{"compound": "β-Si₃N₄(0001) surface with 6.0 NH₂/nm² and 6.0 NH/nm²", "system": "reaction N-Hf(NMe2)3* + N2H4 → N-Hf(NMe2)2(NHNH2)* + HNMe2 (co-reactant's ligand exchange; following N-H* + Hf(NMe2)4 → N-Hf(NMe2)3* + HNMe2; the grafted Hf is bonded to one NH and one NH2 of the surface), 1.50 nm² surface cell", "method": "r²SCAN+rVV10", "d(Hf-N) of the new bond, product [Å]": 2.14}